Relaxed structures from a DFT study of these cases:
- a 2-atom Bi cluster on hydroxylated monoclinic HfO2(-111), with 2.3 terminal OH and 2.3 bridging OH per nm²
- a single Bi adatom on hydroxylated monoclinic HfO2(-111), with 2.3 terminal OH and 2.3 bridging OH per nm²
- a 3-atom Bi cluster on hydroxylated monoclinic HfO2(-111), with 2.3 terminal OH and 2.3 bridging OH per nm²
- a 4-atom Bi cluster on hydroxylated monoclinic HfO2(-111), with 2.3 terminal OH and 2.3 bridging OH per nm²
- a 5-atom Bi cluster on hydroxylated monoclinic HfO2(-111), with 2.3 terminal OH and 2.3 bridging OH per nm²
- a 6-atom Bi cluster on hydroxylated monoclinic HfO2(-111), with 2.3 terminal OH and 2.3 bridging OH per nm²

They can include metastable forms and reference structures, such as a clean host or a free molecule. Learned potentials proposed many of the starting structures, and made any amorphous part.

A slab (Bi4H12Hf36O78), relaxed in PBEsol with the first 45 atoms held:
130
Lattice="11.8704 0 0 -4.9449 11.0328 0 0 0 29.8" pbc="T T F"
H 5.752 0.768 2.002
H 0.146 4.445 2.002
H 6.412 8.123 2.002
O 6.536 0.736 2.554
O 0.931 4.414 2.554
O 7.197 8.091 2.554
H 7.313 2.318 2.788
H 1.708 5.995 2.788
H -3.897 9.673 2.788
O 7.826 3.063 3.194
O 2.221 6.74 3.194
O -3.384 10.418 3.194
O 10.59 0.437 3.717
O 4.985 4.115 3.717
O -0.62 7.792 3.717
O 4.18 0.523 3.891
O -1.425 4.201 3.891
O 4.84 7.878 3.891
O 1.743 1.993 4.308
Hf 9.5 2.306 4.263
O 8.008 5.67 4.308
Hf 3.895 5.984 4.263
O 2.403 9.348 4.308
Hf -1.71 9.662 4.263
Hf 6.26 0.164 4.484
O 8.253 0.694 4.527
Hf 3.756 2.563 4.467
Hf 0.655 3.842 4.484
O 2.648 4.372 4.527
Hf -1.849 6.241 4.467
Hf 6.92 7.519 4.484
O -2.957 8.05 4.527
Hf 4.416 9.918 4.467
Hf 0.508 0.409 4.787
Hf 6.773 4.087 4.787
Hf 1.168 7.764 4.787
O 5.818 2.115 5.187
O 0.212 5.793 5.187
O 6.478 9.47 5.187
O -0.556 2.245 5.378
O 5.71 5.923 5.378
O 0.105 9.6 5.378
O 8.502 3.201 5.728
O 2.897 6.879 5.728
O -2.708 10.556 5.728
O 3.703 2.772 6.431
O -1.904 6.45 6.438
O 4.36 10.126 6.431
O 6.614 0.151 6.784
O 1.005 3.839 6.798
O 7.278 7.503 6.794
O 0.207 0.301 6.94
O 6.475 3.978 6.936
O 0.87 7.652 6.939
Hf 5.494 1.972 7.285
Hf -0.126 5.658 7.301
Hf 6.154 9.331 7.288
Hf 6.001 5.959 7.541
Hf 0.396 9.635 7.543
O 4.223 0.413 7.604
Hf -0.269 2.287 7.572
O -1.388 4.091 7.609
O 4.88 7.769 7.6
O 9.626 1.686 7.685
O 4.015 5.364 7.678
Hf 2.905 7.179 7.747
O -1.579 9.036 7.685
Hf -2.702 10.848 7.747
Hf 8.51 3.495 7.759
Hf 8.363 0.125 7.982
Hf 2.757 3.797 7.98
Hf -2.836 7.473 8.004
O 1.772 1.798 8.338
O 8.026 5.471 8.365
O 2.424 9.153 8.352
O 7.236 1.952 8.505
O 1.626 5.632 8.531
O -3.971 9.307 8.502
O 4.553 3.002 8.833
O 5.204 10.36 8.83
O -1.054 6.659 8.87
O -0.276 2.559 9.599
O 5.965 6.212 9.569
O 0.38 9.907 9.571
O 8.805 3.516 9.942
O 3.201 7.208 9.91
O -2.406 10.88 9.912
O 2.435 3.667 10.072
O -3.178 7.354 10.089
O 3.083 11.015 10.072
Hf 1.461 1.674 10.481
Hf 7.716 5.36 10.506
Hf 2.127 9.05 10.506
O 5.605 1.405 10.739
Hf 1.988 5.622 10.745
O 6.244 8.749 10.707
Hf 7.605 1.93 10.799
Hf 4.496 3.206 10.791
Hf -3.629 9.292 10.791
Hf 5.146 10.566 10.793
O 0.014 5.082 10.864
Hf -1.124 6.895 10.87
O 0.236 0.086 10.983
O 6.502 3.772 11.017
Hf 5.009 7.158 11.032
O 0.919 7.456 10.998
Hf -0.595 10.847 11.029
Hf -1.277 3.495 11.132
O 9.663 1.542 11.395
O 4.029 5.253 11.423
O -1.56 8.961 11.423
O 3.274 1.672 11.546
O -2.359 5.358 11.503
O 3.921 9.024 11.564
O 0.494 2.655 12.071
O 6.672 6.413 12.082
O 1.075 10.085 12.089
H 7.189 7.231 12.44
H 1.037 3.386 12.472
H 1.608 10.876 12.474
O 7.299 1.248 12.709
O 7.878 8.637 12.692
O 1.839 4.961 12.782
H 2.771 4.894 13.075
H 8.101 1.165 13.253
H -3.234 8.46 13.285
Bi -0.767 7.845 14.094
Bi 9.932 3.461 14.349
Bi 0.367 5.241 14.717
Bi 9.129 6.071 15.366

A slab (Bi4H12Hf36O78), relaxed in rev-vdW-DF2 with the first 45 atoms held:
130
Lattice="11.8704 0 0 -4.9449 11.0328 0 0 0 29.8" pbc="T T F"
H 5.752 0.768 2.002
H 0.146 4.445 2.002
H 6.412 8.123 2.002
O 6.536 0.736 2.554
O 0.931 4.414 2.554
O 7.197 8.091 2.554
H 7.313 2.318 2.788
H 1.708 5.995 2.788
H -3.897 9.673 2.788
O 7.826 3.063 3.194
O 2.221 6.74 3.194
O -3.384 10.418 3.194
O 10.59 0.437 3.717
O 4.985 4.115 3.717
O -0.62 7.792 3.717
O 4.18 0.523 3.891
O -1.425 4.201 3.891
O 4.84 7.878 3.891
O 1.743 1.993 4.308
Hf 9.5 2.306 4.263
O 8.008 5.67 4.308
Hf 3.895 5.984 4.263
O 2.403 9.348 4.308
Hf -1.71 9.662 4.263
Hf 6.26 0.164 4.484
O 8.253 0.694 4.527
Hf 3.756 2.563 4.467
Hf 0.655 3.842 4.484
O 2.648 4.372 4.527
Hf -1.849 6.241 4.467
Hf 6.92 7.519 4.484
O -2.957 8.05 4.527
Hf 4.416 9.918 4.467
Hf 0.508 0.409 4.787
Hf 6.773 4.087 4.787
Hf 1.168 7.764 4.787
O 5.818 2.115 5.187
O 0.212 5.793 5.187
O 6.478 9.47 5.187
O -0.556 2.245 5.378
O 5.71 5.923 5.378
O 0.105 9.6 5.378
O 8.502 3.201 5.728
O 2.897 6.879 5.728
O -2.708 10.556 5.728
O 3.697 2.767 6.447
O 4.353 10.121 6.446
O -1.909 6.446 6.454
O 6.616 0.146 6.799
O 1.008 3.838 6.813
O 7.281 7.499 6.811
O 0.203 0.298 6.958
O 6.471 3.974 6.955
O 0.866 7.646 6.959
Hf 5.494 1.974 7.308
Hf -0.125 5.66 7.324
Hf 6.153 9.333 7.31
O 4.224 0.41 7.638
Hf -0.271 2.283 7.598
O -1.389 4.089 7.639
Hf 5.999 5.953 7.569
O 4.88 7.766 7.633
Hf 0.394 9.63 7.572
O 9.624 1.676 7.698
O 4.011 5.355 7.686
O -1.582 9.025 7.696
Hf 8.508 3.485 7.777
Hf 2.902 7.17 7.765
Hf -2.705 10.841 7.764
Hf 8.358 0.113 8.015
Hf 2.754 3.787 8.012
Hf -2.841 7.462 8.037
O 1.774 1.794 8.368
O 8.029 5.464 8.397
O 2.426 9.145 8.385
O 7.231 1.944 8.54
O -3.976 9.302 8.535
O 1.621 5.624 8.573
O 4.557 3.001 8.877
O -1.05 6.652 8.919
O 5.205 10.356 8.872
O -0.282 2.547 9.642
O 5.956 6.185 9.614
O 0.369 9.877 9.617
O 3.203 7.197 9.949
O -2.403 10.872 9.947
O 8.807 3.504 9.982
O 2.43 3.653 10.126
O -3.189 7.342 10.141
O 3.075 10.999 10.127
Hf 1.463 1.663 10.526
Hf 7.721 5.345 10.552
Hf 2.128 9.033 10.556
O 6.24 8.725 10.738
O 5.601 1.381 10.775
Hf 4.497 3.193 10.849
Hf 1.987 5.606 10.817
Hf 5.143 10.551 10.849
Hf 7.601 1.915 10.869
O 0.014 5.063 10.932
Hf -1.127 6.886 10.93
Hf -3.635 9.283 10.852
O 0.229 0.08 11.024
O 6.502 3.76 11.084
Hf 5.002 7.141 11.092
O 0.919 7.443 11.069
Hf -0.605 10.828 11.088
Hf -1.283 3.475 11.195
O 9.662 1.524 11.458
O 4.033 5.238 11.487
O -1.572 8.946 11.487
O 3.268 1.655 11.626
O -2.367 5.345 11.581
O 3.916 9.003 11.645
O 0.489 2.619 12.144
O 6.673 6.388 12.164
O 1.064 10.053 12.165
H 7.179 7.176 12.546
H 1.034 3.318 12.579
H 1.584 10.816 12.575
O 7.284 1.291 12.801
O 7.845 8.728 12.783
O 1.849 4.985 12.884
H 2.771 4.922 13.2
H 8.061 1.217 13.38
H -3.297 8.646 13.424
Bi -0.803 7.81 14.238
Bi 9.934 3.399 14.441
Bi 0.385 5.207 14.846
Bi 9.047 6.016 15.459

A slab (Bi4H12Hf36O78), relaxed in PBEsol with the first 45 atoms held:
130
Lattice="11.8704 0 0 -4.9449 11.0328 0 0 0 29.8" pbc="T T F"
H 5.752 0.768 2.002
H 0.146 4.445 2.002
H 6.412 8.123 2.002
O 6.536 0.736 2.554
O 0.931 4.414 2.554
O 7.197 8.091 2.554
H 7.313 2.318 2.788
H 1.708 5.995 2.788
H -3.897 9.673 2.788
O 7.826 3.063 3.194
O 2.221 6.74 3.194
O -3.384 10.418 3.194
O 10.59 0.437 3.717
O 4.985 4.115 3.717
O -0.62 7.792 3.717
O 4.18 0.523 3.891
O -1.425 4.201 3.891
O 4.84 7.878 3.891
O 1.743 1.993 4.308
Hf 9.5 2.306 4.263
O 8.008 5.67 4.308
Hf 3.895 5.984 4.263
O 2.403 9.348 4.308
Hf -1.71 9.662 4.263
Hf 6.26 0.164 4.484
O 8.253 0.694 4.527
Hf 3.756 2.563 4.467
Hf 0.655 3.842 4.484
O 2.648 4.372 4.527
Hf -1.849 6.241 4.467
Hf 6.92 7.519 4.484
O -2.957 8.05 4.527
Hf 4.416 9.918 4.467
Hf 0.508 0.409 4.787
Hf 6.773 4.087 4.787
Hf 1.168 7.764 4.787
O 5.818 2.115 5.187
O 0.212 5.793 5.187
O 6.478 9.47 5.187
O -0.556 2.245 5.378
O 5.71 5.923 5.378
O 0.105 9.6 5.378
O 8.502 3.201 5.728
O 2.897 6.879 5.728
O -2.708 10.556 5.728
O 3.717 2.784 6.44
O -1.896 6.47 6.425
O 4.358 10.146 6.44
O 6.634 0.172 6.815
O 1.019 3.821 6.795
O 7.269 7.528 6.777
O 0.205 0.307 6.947
O 6.47 3.968 6.948
O 0.869 7.658 6.936
Hf 5.499 1.976 7.293
Hf -0.109 5.648 7.281
Hf 6.14 9.338 7.292
O -1.389 4.095 7.543
Hf 5.999 5.969 7.534
Hf 0.398 9.65 7.537
O 4.217 0.418 7.555
Hf -0.278 2.292 7.593
O 4.869 7.761 7.576
O 9.617 1.684 7.705
Hf 8.517 3.518 7.737
O 4.03 5.338 7.713
O -1.569 9.056 7.709
Hf 2.901 7.152 7.753
Hf -2.706 10.867 7.754
Hf 8.379 0.114 8.039
Hf 2.751 3.782 8.002
Hf -2.845 7.497 7.962
O 8.026 5.513 8.306
O 1.758 1.8 8.371
O 2.417 9.132 8.354
O 1.619 5.614 8.507
O -3.977 9.322 8.504
O 7.247 1.965 8.583
O -1.053 6.67 8.826
O 4.539 2.9 8.889
O 5.179 10.293 8.872
O -0.273 2.623 9.605
O 6.001 6.284 9.555
O 0.426 10.041 9.563
O 8.864 3.629 9.83
O 3.184 7.167 9.911
O -2.381 10.894 9.918
O -3.154 7.379 10.047
O 2.439 3.675 10.094
O 3.032 10.985 10.147
Hf 1.424 1.716 10.52
Hf 7.757 5.411 10.457
Hf 2.154 9.025 10.473
Hf 7.696 2.041 10.738
Hf 4.514 3.226 10.835
O 6.505 3.831 10.838
O -0.04 5.088 10.818
Hf 1.96 5.59 10.812
Hf -1.105 6.902 10.78
O 6.29 8.73 10.819
Hf -3.598 9.306 10.777
Hf 5.144 10.516 10.866
O 0.264 0.085 11.007
O 0.901 7.46 11.021
Hf -0.583 10.866 11.044
O 9.722 1.479 11.074
Hf 5.012 7.124 11.053
O 5.744 1.446 11.154
Hf -1.366 3.486 11.18
O 4.07 5.233 11.434
O -1.522 8.976 11.43
O 3.274 1.674 11.535
O 3.9 8.926 11.547
O -2.357 5.455 11.564
O 0.396 2.722 12.125
O 6.706 6.369 12.092
O 1.007 9.93 12.144
O 8.654 3.061 12.43
H 0.926 3.499 12.513
H 7.242 7.14 12.473
H 0.695 9.145 12.633
O 1.717 4.959 12.738
O -3.82 8.619 12.72
H 8.223 3.819 12.864
H 2.55 4.888 13.234
H -2.957 8.532 13.162
Bi 8.268 0.169 14.111
Bi 6.204 10.296 14.249
Bi 4.126 9.042 15.976
Bi 9.896 0.843 16.47

A slab (Bi4H12Hf36O78), relaxed in rev-vdW-DF2 with the first 45 atoms held:
130
Lattice="11.8704 0 0 -4.9449 11.0328 0 0 0 29.8" pbc="T T F"
H 5.752 0.768 2.002
H 0.146 4.445 2.002
H 6.412 8.123 2.002
O 6.536 0.736 2.554
O 0.931 4.414 2.554
O 7.197 8.091 2.554
H 7.313 2.318 2.788
H 1.708 5.995 2.788
H -3.897 9.673 2.788
O 7.826 3.063 3.194
O 2.221 6.74 3.194
O -3.384 10.418 3.194
O 10.59 0.437 3.717
O 4.985 4.115 3.717
O -0.62 7.792 3.717
O 4.18 0.523 3.891
O -1.425 4.201 3.891
O 4.84 7.878 3.891
O 1.743 1.993 4.308
Hf 9.5 2.306 4.263
O 8.008 5.67 4.308
Hf 3.895 5.984 4.263
O 2.403 9.348 4.308
Hf -1.71 9.662 4.263
Hf 6.26 0.164 4.484
O 8.253 0.694 4.527
Hf 3.756 2.563 4.467
Hf 0.655 3.842 4.484
O 2.648 4.372 4.527
Hf -1.849 6.241 4.467
Hf 6.92 7.519 4.484
O -2.957 8.05 4.527
Hf 4.416 9.918 4.467
Hf 0.508 0.409 4.787
Hf 6.773 4.087 4.787
Hf 1.168 7.764 4.787
O 5.818 2.115 5.187
O 0.212 5.793 5.187
O 6.478 9.47 5.187
O -0.556 2.245 5.378
O 5.71 5.923 5.378
O 0.105 9.6 5.378
O 8.502 3.201 5.728
O 2.897 6.879 5.728
O -2.708 10.556 5.728
O -1.901 6.467 6.439
O 3.711 2.781 6.457
O 4.353 10.141 6.455
O 6.636 0.17 6.83
O 1.022 3.816 6.811
O 7.273 7.524 6.791
O 0.201 0.304 6.966
O 6.467 3.963 6.969
O 0.865 7.653 6.954
Hf 5.497 1.979 7.316
Hf -0.108 5.65 7.303
Hf 6.142 9.339 7.312
O 4.216 0.414 7.581
Hf -0.279 2.288 7.622
O -1.39 4.093 7.572
Hf 5.998 5.965 7.561
O 4.868 7.758 7.604
Hf 0.397 9.645 7.563
O 9.614 1.675 7.723
O 4.029 5.327 7.729
O -1.571 9.047 7.723
Hf 8.516 3.511 7.757
Hf 2.899 7.144 7.773
Hf -2.709 10.859 7.773
Hf 2.747 3.772 8.037
Hf -2.849 7.486 7.992
Hf 8.374 0.101 8.066
O 8.028 5.507 8.338
O 1.761 1.794 8.405
O 2.419 9.126 8.386
O 1.614 5.608 8.543
O -3.983 9.315 8.539
O 7.241 1.957 8.623
O 4.537 2.887 8.936
O -1.051 6.663 8.868
O 5.183 10.286 8.911
O 5.995 6.27 9.598
O 0.418 10.025 9.607
O -0.278 2.608 9.65
O 8.869 3.623 9.872
O 3.19 7.157 9.949
O -2.378 10.885 9.956
O -3.16 7.37 10.096
O 2.432 3.664 10.152
O 3.028 10.973 10.194
Hf 7.758 5.402 10.505
Hf 2.153 9.014 10.523
Hf 1.426 1.702 10.567
Hf 7.689 2.028 10.792
Hf -1.105 6.893 10.836
Hf -3.599 9.293 10.846
Hf 4.509 3.213 10.896
O 6.5 3.822 10.881
O -0.041 5.067 10.868
Hf 1.958 5.58 10.888
O 6.288 8.712 10.87
Hf 5.142 10.505 10.915
O 0.259 0.076 11.06
O 9.718 1.468 11.136
Hf 5.004 7.11 11.113
O 0.901 7.451 11.072
Hf -0.588 10.849 11.108
O 5.743 1.43 11.215
Hf -1.372 3.475 11.243
O 4.069 5.219 11.503
O -1.518 8.961 11.492
O 3.263 1.656 11.617
O -2.361 5.449 11.638
O 3.893 8.913 11.626
O 0.383 2.687 12.208
O 6.698 6.338 12.17
O 1.017 9.919 12.216
O 8.63 3.054 12.502
H 0.902 3.432 12.631
H 7.226 7.085 12.579
H 0.73 9.15 12.742
O 1.709 5.025 12.841
O -3.82 8.663 12.81
H 8.195 3.802 12.95
H -2.975 8.591 13.284
H 2.521 4.982 13.372
Bi 8.178 0.147 14.224
Bi 6.184 10.419 14.329
Bi 4.176 9.038 16.082
Bi 9.814 0.911 16.582

A slab (Bi5H12Hf36O78, net moment 1 μB), relaxed in r2SCAN+rVV10 with the first 45 atoms held:
131
Lattice="11.8704 0 0 -4.9449 11.0328 0 0 0 29.8" pbc="T T F"
H 5.752 0.768 2.002
H 0.146 4.445 2.002
H 6.412 8.123 2.002
O 6.536 0.736 2.554
O 0.931 4.414 2.554
O 7.197 8.091 2.554
H 7.313 2.318 2.788
H 1.708 5.995 2.788
H -3.897 9.673 2.788
O 7.826 3.063 3.194
O 2.221 6.74 3.194
O -3.384 10.418 3.194
O 10.59 0.437 3.717
O 4.985 4.115 3.717
O -0.62 7.792 3.717
O 4.18 0.523 3.891
O -1.425 4.201 3.891
O 4.84 7.878 3.891
O 1.743 1.993 4.308
Hf 9.5 2.306 4.263
O 8.008 5.67 4.308
Hf 3.895 5.984 4.263
O 2.403 9.348 4.308
Hf -1.71 9.662 4.263
Hf 6.26 0.164 4.484
O 8.253 0.694 4.527
Hf 3.756 2.563 4.467
Hf 0.655 3.842 4.484
O 2.648 4.372 4.527
Hf -1.849 6.241 4.467
Hf 6.92 7.519 4.484
O -2.957 8.05 4.527
Hf 4.416 9.918 4.467
Hf 0.508 0.409 4.787
Hf 6.773 4.087 4.787
Hf 1.168 7.764 4.787
O 5.818 2.115 5.187
O 0.212 5.793 5.187
O 6.478 9.47 5.187
O -0.556 2.245 5.378
O 5.71 5.923 5.378
O 0.105 9.6 5.378
O 8.502 3.201 5.728
O 2.897 6.879 5.728
O -2.708 10.556 5.728
O 3.698 2.767 6.431
O -1.901 6.449 6.441
O 4.359 10.121 6.431
O 6.612 0.144 6.78
O 1.005 3.842 6.797
O 7.275 7.502 6.797
O 0.204 0.299 6.941
O 6.467 3.978 6.941
O 0.869 7.648 6.945
Hf 5.495 1.977 7.289
Hf -0.124 5.665 7.309
Hf 6.156 9.335 7.293
Hf 0.39 9.631 7.544
O 4.227 0.411 7.613
Hf -0.274 2.285 7.561
O -1.384 4.093 7.614
Hf 5.991 5.96 7.559
O 4.882 7.77 7.607
O 9.626 1.681 7.675
O 4.008 5.36 7.676
O -1.583 9.033 7.678
Hf -2.697 10.849 7.746
Hf 8.513 3.49 7.754
Hf 2.915 7.177 7.75
Hf 8.36 0.118 7.976
Hf 2.755 3.788 7.979
Hf -2.84 7.468 8.002
O 1.769 1.798 8.334
O 2.429 9.15 8.35
O 8.027 5.471 8.351
O 7.234 1.948 8.492
O 1.629 5.633 8.546
O -3.972 9.308 8.503
O 4.547 3.001 8.836
O 5.206 10.36 8.836
O -1.049 6.663 8.884
O -0.273 2.563 9.594
O 5.959 6.219 9.594
O 0.382 9.89 9.574
O 8.802 3.497 9.92
O 3.214 7.213 9.932
O -2.404 10.887 9.906
O 2.424 3.653 10.08
O -3.186 7.349 10.089
O 3.081 11.021 10.07
Hf 1.472 1.676 10.481
Hf 7.719 5.35 10.475
Hf 2.127 9.05 10.498
O 5.6 1.387 10.727
O 6.24 8.742 10.749
Hf 7.593 1.924 10.803
Hf 4.499 3.198 10.795
Hf 1.984 5.613 10.752
Hf -3.628 9.288 10.789
Hf 5.155 10.582 10.796
O 0.022 5.076 10.888
Hf -1.118 6.904 10.881
O 0.24 0.089 10.959
O 6.503 3.766 11.007
O 0.925 7.448 11.005
Hf -0.605 10.831 11.031
Hf -1.275 3.474 11.107
Hf 4.996 7.166 11.1
O 9.665 1.555 11.402
O 4.047 5.221 11.39
O -1.56 8.954 11.391
O -2.366 5.334 11.472
O 3.268 1.66 11.565
O 3.912 9.062 11.559
O 0.46 2.624 12.085
O 6.742 6.386 12.087
O 1.072 10.071 12.1
H 0.994 3.293 12.546
H 7.254 7.154 12.461
H 1.587 10.819 12.502
O 7.307 1.345 12.735
O 7.933 8.727 12.724
O 1.916 4.963 12.826
H 2.867 4.947 13.027
H 8.099 1.319 13.28
H -3.173 8.73 13.308
Bi -1.76 4.252 14.449
Bi -1.111 7.102 14.375
Bi 3.243 7.925 14.429
Bi 5.401 6.389 14.788
Bi 0.998 5.197 14.965

A slab (Bi5H12Hf36O78, net moment 1 μB), relaxed in r2SCAN+rVV10 with the first 45 atoms held:
131
Lattice="11.8704 0 0 -4.9449 11.0328 0 0 0 29.8" pbc="T T F"
H 5.752 0.768 2.002
H 0.146 4.445 2.002
H 6.412 8.123 2.002
O 6.536 0.736 2.554
O 0.931 4.414 2.554
O 7.197 8.091 2.554
H 7.313 2.318 2.788
H 1.708 5.995 2.788
H -3.897 9.673 2.788
O 7.826 3.063 3.194
O 2.221 6.74 3.194
O -3.384 10.418 3.194
O 10.59 0.437 3.717
O 4.985 4.115 3.717
O -0.62 7.792 3.717
O 4.18 0.523 3.891
O -1.425 4.201 3.891
O 4.84 7.878 3.891
O 1.743 1.993 4.308
Hf 9.5 2.306 4.263
O 8.008 5.67 4.308
Hf 3.895 5.984 4.263
O 2.403 9.348 4.308
Hf -1.71 9.662 4.263
Hf 6.26 0.164 4.484
O 8.253 0.694 4.527
Hf 3.756 2.563 4.467
Hf 0.655 3.842 4.484
O 2.648 4.372 4.527
Hf -1.849 6.241 4.467
Hf 6.92 7.519 4.484
O -2.957 8.05 4.527
Hf 4.416 9.918 4.467
Hf 0.508 0.409 4.787
Hf 6.773 4.087 4.787
Hf 1.168 7.764 4.787
O 5.818 2.115 5.187
O 0.212 5.793 5.187
O 6.478 9.47 5.187
O -0.556 2.245 5.378
O 5.71 5.923 5.378
O 0.105 9.6 5.378
O 8.502 3.201 5.728
O 2.897 6.879 5.728
O -2.708 10.556 5.728
O 3.703 2.769 6.437
O -1.907 6.446 6.433
O 4.361 10.121 6.434
O 6.609 0.153 6.791
O 1.007 3.825 6.79
O 7.27 7.503 6.787
O 0.207 0.297 6.94
O 6.472 3.973 6.942
O 0.865 7.655 6.942
Hf 5.488 1.981 7.301
Hf -0.114 5.659 7.295
Hf 6.154 9.334 7.295
Hf -0.271 2.276 7.542
Hf 5.995 5.953 7.548
O 4.224 0.414 7.619
O -1.38 4.091 7.62
O 4.89 7.768 7.626
Hf 0.387 9.636 7.564
O 9.618 1.682 7.676
O 4.02 5.357 7.679
Hf 2.909 7.175 7.748
O -1.587 9.037 7.684
Hf 8.512 3.496 7.75
Hf -2.694 10.848 7.756
Hf 8.359 0.114 7.983
Hf 2.758 3.792 7.99
Hf -2.853 7.469 7.986
O 2.428 9.153 8.346
O 1.768 1.793 8.354
O 8.03 5.471 8.355
O 7.232 1.95 8.519
O 1.635 5.632 8.497
O -3.971 9.305 8.505
O -1.066 6.682 8.841
O 5.211 10.361 8.843
O 4.552 2.997 8.867
O -0.284 2.528 9.571
O 5.982 6.199 9.583
O 0.383 9.904 9.597
O 8.793 3.527 9.921
O 3.197 7.208 9.915
O -2.407 10.879 9.938
O 2.418 3.669 10.082
O -3.192 7.323 10.085
O 3.092 11.014 10.081
Hf 1.461 1.683 10.499
Hf 7.731 5.361 10.515
Hf 2.125 9.039 10.499
O -0.021 5.063 10.708
O 6.256 8.743 10.724
O 5.596 1.399 10.827
Hf 7.585 1.925 10.792
Hf 4.486 3.224 10.838
Hf 1.973 5.614 10.786
Hf -1.119 6.886 10.805
Hf -3.618 9.277 10.806
Hf 5.159 10.564 10.804
O 0.243 0.092 11.01
Hf -1.266 3.472 11.027
O 6.514 3.77 11.029
Hf 4.999 7.154 11.034
O 0.894 7.448 10.974
Hf -0.615 10.831 11.102
O 9.669 1.572 11.396
O 4.039 5.262 11.411
O -1.55 8.897 11.372
O 3.242 1.691 11.541
O -2.345 5.334 11.578
O 3.93 9.019 11.568
O 0.412 2.726 12.102
O 6.668 6.389 12.114
O 1.123 10.033 12.097
H 0.914 3.506 12.462
H 7.185 7.138 12.511
H 1.653 10.764 12.495
O 7.429 1.282 12.746
O 1.643 5.068 12.717
O 7.966 8.695 12.734
H 8.312 1.213 13.126
H 2.425 4.992 13.275
H -3.12 8.665 13.29
Bi -1.31 11.023 14.403
Bi 4.851 4.089 14.622
Bi 2.272 2.544 15.118
Bi 6.069 1.435 15.318
Bi 4.299 2.914 17.309

A slab (Bi5H12Hf36O78, net moment 1 μB), relaxed in r2SCAN+rVV10 with the first 45 atoms held:
131
Lattice="11.8704 0 0 -4.9449 11.0328 0 0 0 29.8" pbc="T T F"
H 5.752 0.768 2.002
H 0.146 4.445 2.002
H 6.412 8.123 2.002
O 6.536 0.736 2.554
O 0.931 4.414 2.554
O 7.197 8.091 2.554
H 7.313 2.318 2.788
H 1.708 5.995 2.788
H -3.897 9.673 2.788
O 7.826 3.063 3.194
O 2.221 6.74 3.194
O -3.384 10.418 3.194
O 10.59 0.437 3.717
O 4.985 4.115 3.717
O -0.62 7.792 3.717
O 4.18 0.523 3.891
O -1.425 4.201 3.891
O 4.84 7.878 3.891
O 1.743 1.993 4.308
Hf 9.5 2.306 4.263
O 8.008 5.67 4.308
Hf 3.895 5.984 4.263
O 2.403 9.348 4.308
Hf -1.71 9.662 4.263
Hf 6.26 0.164 4.484
O 8.253 0.694 4.527
Hf 3.756 2.563 4.467
Hf 0.655 3.842 4.484
O 2.648 4.372 4.527
Hf -1.849 6.241 4.467
Hf 6.92 7.519 4.484
O -2.957 8.05 4.527
Hf 4.416 9.918 4.467
Hf 0.508 0.409 4.787
Hf 6.773 4.087 4.787
Hf 1.168 7.764 4.787
O 5.818 2.115 5.187
O 0.212 5.793 5.187
O 6.478 9.47 5.187
O -0.556 2.245 5.378
O 5.71 5.923 5.378
O 0.105 9.6 5.378
O 8.502 3.201 5.728
O 2.897 6.879 5.728
O -2.708 10.556 5.728
O 3.702 2.77 6.434
O -1.906 6.446 6.434
O 4.362 10.126 6.437
O 6.613 0.148 6.79
O 1.006 3.826 6.786
O 7.269 7.506 6.79
O 0.207 0.298 6.942
O 6.471 3.977 6.941
O 0.866 7.652 6.941
Hf 5.494 1.98 7.298
Hf -0.114 5.657 7.296
Hf 6.148 9.339 7.304
Hf -0.27 2.277 7.546
Hf 0.389 9.633 7.542
O 4.225 0.415 7.616
O -1.379 4.092 7.622
Hf 5.994 5.957 7.553
O 4.886 7.769 7.624
O 9.625 1.682 7.682
O 4.019 5.358 7.677
O -1.59 9.037 7.675
Hf 8.512 3.495 7.75
Hf 2.91 7.17 7.754
Hf -2.696 10.849 7.75
Hf 8.364 0.115 7.995
Hf 2.755 3.792 7.985
Hf -2.852 7.47 7.985
O 1.771 1.796 8.351
O 8.032 5.475 8.351
O 2.424 9.148 8.354
O 7.24 1.952 8.504
O 1.632 5.624 8.502
O -3.975 9.305 8.512
O 4.546 3.004 8.85
O -1.06 6.682 8.849
O 5.207 10.353 8.865
O -0.271 2.539 9.576
O 5.986 6.218 9.588
O 0.372 9.895 9.572
O 8.8 3.529 9.92
O 3.194 7.188 9.923
O -2.412 10.884 9.922
O 2.428 3.657 10.088
O -3.18 7.335 10.087
O 3.08 11.017 10.091
Hf 1.474 1.687 10.502
Hf 7.736 5.359 10.505
Hf 2.112 9.034 10.497
O 5.589 1.394 10.739
O -0.011 5.07 10.734
Hf 7.587 1.929 10.81
Hf 4.494 3.214 10.814
Hf 1.983 5.603 10.806
Hf -1.113 6.891 10.812
O 6.25 8.751 10.778
Hf -3.623 9.282 10.799
Hf 5.139 10.569 10.845
O 0.247 0.1 10.996
Hf -1.264 3.477 11.028
O 6.506 3.771 10.996
O 0.899 7.446 11.007
Hf -0.604 10.828 11.038
Hf 5.002 7.143 11.067
O 9.665 1.583 11.388
O 4.054 5.244 11.418
O -1.553 8.927 11.402
O 3.889 9.011 11.533
O 3.261 1.664 11.577
O -2.337 5.342 11.57
O 0.409 2.711 12.109
O 6.714 6.37 12.093
O 1.069 10.068 12.096
H 0.925 3.463 12.506
H 7.222 7.104 12.512
H 1.587 10.815 12.497
O 7.311 1.345 12.732
O 1.695 5.014 12.735
O -3.873 8.73 12.754
H 8.08 1.276 13.309
H 2.481 4.977 13.287
H -3.065 8.701 13.276
Bi 11.367 0.283 14.172
Bi 4.952 8.665 14.376
Bi 2.518 9.945 15.533
Bi 9.488 0.889 16.494
Bi 6.586 9.697 16.669
